Computed values

- C40 HfSn$_2$: GGA-PBEsol DOS near E$_F$ (about ±0.2 eV) 0.409 states/eV per atom
- hexagonal Sc$_2$AlAs$_3$ (space group P-6m2, No. 187): GGA-PBEsol DOS near E$_F$ (about ±0.2 eV) 0.199 states/eV per atom
- hexagonal AgIn (space group P-6m2, No. 187): GGA-PBEsol DOS near E$_F$ (about ±0.2 eV) 0.281 states/eV per atom, mean magnitude of the group velocity on the Fermi surface 11.46 10⁵ m/s
- tetragonal AgGaV$_2$O$_6$ (space group P4/mmm, No. 123): PBE+U DOS near E$_F$ (about ±0.2 eV) 0.285 states/eV per atom
- tetragonal TiCrN$_2$ (space group P4/mmm, No. 123), (110) plane strained biaxially by -2.4%: GGA-PBEsol DOS near E$_F$ (about ±0.2 eV) 0.443 states/eV per atom, mean magnitude of the group velocity on the Fermi surface 4.578 10⁵ m/s, DOS spin polarization near E$_F$ 15.17 %, maximum local spin moment 1.917 μB, mean in-plane stress σ$_∥$ (positive = tensile) -19.17 GPa
- monoclinic HfTiGeSi$_3$ (space group C2, No. 5): LDA DOS near E$_F$ (about ±0.2 eV) 0.344 states/eV per atom
- Au5Ag (space group P2/m), -1.2% biaxial strain in the (001) plane: GGA-PBEsol DOS near E$_F$ (about ±0.2 eV) 0.270 states/eV per atom, mean in-plane stress σ$_∥$ (positive = tensile) -3.318 GPa
- LiHfZr2 (space group Pmm2), +1.5% uniaxial strain along [001]: GGA-PBEsol DOS near E$_F$ (about ±0.2 eV) 1.224 states/eV per atom, mean magnitude of the group velocity on the Fermi surface 2.484 10⁵ m/s, strain energy 0.573 meV atom⁻¹, tension-positive uniaxial stress 0.747 GPa
- tetragonal SrAl$_2$PbO$_6$ (space group P4/mmm, No. 123), at 6 GPa: LAK DOS near E$_F$ (about ±0.2 eV) 0.429 states/eV per atom
- trigonal Ge$_3$C (space group P3m1, No. 156), ε$_{biax}$ = +2.4% in the (10-10) plane, all other strains zero: RPBE DOS near E$_F$ (about ±0.2 eV) 0.113 states/eV per atom
- ε-TiH2 (space group I4/mmm), +1.6% biaxial strain in the (001) plane: LDA DOS near E$_F$ (about ±0.2 eV) 0.323 states/eV per atom, mean magnitude of the group velocity on the Fermi surface 2.832 10⁵ m/s
- rhombohedral Ir$_3$Cu$_3$Al$_2$ (space group R-3m, No. 166): vdW-DF-cx DOS near E$_F$ (about ±0.2 eV) 0.648 states/eV per atom
- rutile VO$_2$ (space group P4$_2$/mnm, No. 136), -3.6% [001] uniaxial strain, lateral dimensions fixed: GGA-PBEsol DOS near E$_F$ (about ±0.2 eV) 0.550 states/eV per atom, DOS spin polarization near E$_F$ 60.86 %, maximum local spin moment 0.800 μB, strain energy 18.12 meV atom⁻¹, tension-positive uniaxial stress -16.16 GPa
- Ti2CoCu (space group P4/mmm), +2% biaxial strain in the (100) plane, other dimensions held: GGA-PBE DOS near E$_F$ (about ±0.2 eV) 1.216 states/eV per atom, DOS spin polarization near E$_F$ 10.18 %, maximum local spin moment 0.863 μB, strain energy 9.882 meV atom⁻¹, mean in-plane stress σ$_∥$ (positive = tensile) 5.642 GPa
- rhombohedral NiAu$_2$CdZn$_4$ (space group R-3m, No. 166): MS2 DOS near E$_F$ (about ±0.2 eV) 0.310 states/eV per atom
- tetragonal ordered Hf$_{0.5}$Ti$_{0.5}$N (space group P4/mmm, No. 123), ε$_{biax}$ = +3% in the (001) plane, all other strains zero: GGA-PBE DOS near E$_F$ (about ±0.2 eV) 0.434 states/eV per atom, mean magnitude of the group velocity on the Fermi surface 7.023 10⁵ m/s